crystal & symmetry & system & theory & remark & result \\
\hline
TiNb3S8 & P-3m1, No. 164 & - & rev-vdW-DF2 & - & formation energy -1.26 eV per atom \\
La3AuAl3Si2 & P31m & - & DFT-HSE06 & - & density of states within about 0.4 eV of the Fermi level 0.365 states/eV per atom \\
(11-20)-oriented Ba2AuCu surface & R3m, No. 160 & d_slab = 11.4 Å & r2SCAN+D4 & - & work function 2.51 eV \\
Si & Ia-3 & Ag substituting for Si, 1 in 64 & DFT (LDA) & doubtful: it includes the strain energy of another functional's geometry & substitution energy 1.11 eV \\
Ti3VN4 & Pm-3m, No. 221 & - & DFT (LDA) & doubtful & energy of mixing from TiN and VN in the Fm-3m structure 12.78 meV/atom \\
Y3Ag2Al & P4/mmm & (110) surface, 5.0 Å film & SOGGA & - & density of states within about 0.2 eV of the Fermi level 1.387 states/eV per atom \\
MnAl2Ge & Cmcm, No. 63 & - & DFT-PBEsol & - & density of states within about 0.2 eV of the Fermi level 0.465 states/eV per atom; spin polarisation near the Fermi level -42.82 %; largest spin moment on one atom 0.428 μB \\
(0 1 0)-oriented W2GeSi3 surface & Immm, No. 71 & d_slab = 7.9 Å & SevenNet-l3i5 (machine-learned potential) & - & surface energy 1.50 J/m² \\
Sc2AuGa3 & P3m1, No. 156 & neutral Sc self-interstitial, 36-atom simulation cell, with respect to the elemental phases & TM & doubtful: it includes the strain energy of another functional's geometry & formation energy 1.59 eV \\
Sr4O3 & P-43m, No. 215 & - & DFT-r2SCAN & doubtful: two programs disagree under PBEsol & mean distance to the nearest neighbour 2.431 Å \\
Na3GaI4 & I4/mmm, No. 139 & neutral Na vacancy (site 1 of 2), supercell size: 32 atoms & DFT-HSE06 & doubtful & net spin moment of the cell 0.000 μB; largest spin moment on one atom 0.000 μB \\
Hf2VZn & P4/mmm, No. 123 & neutral Zn on the Hf site, 32-atom simulation cell, with respect to the elemental phases & DFT-PBEsol & doubtful: the cells may be in different spin or electronic states, so their differences needn't come from the stated change & formation energy 0.34 eV \\
Ag8As & I4/mmm, No. 139 & Au-for-Ag substitution (next to 10 Ag and 2 As), on 1 of 24 sublattice sites & DFT-PBEsol & - & density of states within about 0.4 eV of the Fermi level 0.303 states/eV per atom \\
CaCu9Cd2 & - & (100) film, about 8 Å thick & DFT-HSE06 & doubtful & density of states within about 0.2 eV of the Fermi level 0.276 states/eV per atom \\
NiZnAs & F-43m & Mg substituting for Zn, 1 in 8 & MACE-MPA-0 (machine-learned potential) & - & substitution energy -0.54 eV \\
Si2GeC2 & Cm & - & PET-OMat-S (machine-learned potential) & - & formation energy 0.11 eV per atom \\